DFT results

Compound & Space group & Functional & E$_g$ (r2SCAN, no SOC) [eV] & lab value \\
\hline
NaInP$_2$S$_7$ & C2 & DFT-r2SCAN & 2.34 & - \\
YAgSe$_2$ & P-3m1 & DFT-r2SCAN & 1.49 & - \\
LiAsO$_3$ (lithium metaarsenate) & C2/c & DFT-r2SCAN & 4.07 & - \\
C$_7$H$_2$N$_4$O$_4$ & P2$_1$/c & DFT-r2SCAN & 1.56 & - \\
BaPbCr$_2$O$_8$ & C2/m & DFT-r2SCAN & 2.44 & - \\
BaSr$_3$Sb$_2$O & I4mm & DFT-r2SCAN & 1.12 & - \\
SnS (stannous sulfide) & P4/nmm & DFT-r2SCAN & 0.78 & SnS (orthorhombic distorted rocksalt): band gap 1.1 eV \\
alpha-tellurium(IV) oxide & P4$_1$2$_1$2 & DFT-r2SCAN & 3.43 & optical gap 3.75 eV (α) \\
C$_7$H$_9$N$_2$NaO$_6$ & P-1 & DFT-r2SCAN & 1.40 & - \\
AgHg2AlTe4 & I-42m & DFT-r2SCAN & 0.56 & - \\
BaCuGaP2 & C2/m & DFT-r2SCAN & 0.10 & - \\
Nb2S2IBr & Imm2 & DFT-r2SCAN & 0.34 & - \\
CdZnIn$_4$O$_8$ & R3m & DFT-r2SCAN & 0.98 & - \\
C$_9$H$_{20}$LiN$_3$O$_2$S & P-1 & DFT-r2SCAN & 4.26 & - \\
SnBr$_2$ (tin dibromide) & Pnma & DFT-r2SCAN & 2.75 & band gap 3.4 eV \\
RbK2CdF5 & Immm & DFT-r2SCAN & 4.95 & - \\
In5GaS6 & P21/m & DFT-r2SCAN & 1.25 & - \\
CaCuSbSe3 & P21/m & DFT-r2SCAN & 0.85 & - \\
KSrP & Pnma & DFT-r2SCAN & 2.05 & - \\
Pb(HF)$_2$(AsF$_6$)$_2$ & P-1 & DFT-r2SCAN & 6.15 & - \\
CaAsSe$_3$ & P2$_1$/c & DFT-r2SCAN & 1.75 & - \\
C$_{15}$H$_{16}$N$_4$O$_4$ & C222$_1$ & DFT-r2SCAN & 2.52 & - \\
LaAgOS (lanthanum silver oxysulfide) & P4/nmm & DFT-r2SCAN & 1.77 & - \\
Li$_3$Mg$_5$PbBi$_3$ & R3m & DFT-r2SCAN & 0.69 & - \\
Pb$_4$SeBr$_6$ & Imm2 & DFT-r2SCAN & 2.31 & optical gap 1.6 eV (reflection spectra) \\
TlOCl (thallium(III) oxychloride) & Pmmn & DFT-r2SCAN & 1.10 & - \\
C$_{14}$H$_{14}$N$_4$O$_6$ & P-1 & DFT-r2SCAN & 2.07 & - \\
Bi$_2$Se$_2$Cl$_7$ & P4/n & DFT-r2SCAN & 1.65 & - \\
RbBrO$_3$ (rubidium bromate) & R3m & DFT-r2SCAN & 4.40 & - \\
Ra$_2$H$_2$S & P-3m1 & DFT-r2SCAN & 2.68 & - \\
Tl$_2$SrSnO$_6$ & R3 & DFT-r2SCAN & 0.78 & - \\
Li$_2$BaCaAs$_2$ & P-3m1 & DFT-r2SCAN & 0.99 & - \\